Q: What does DFT (r2SCAN) give for P substituting for As (site 2 of 2) in In7As4Sb3 in R3 (1 in 8)?
A: The calculated gap between filled and empty levels is 0.052 eV.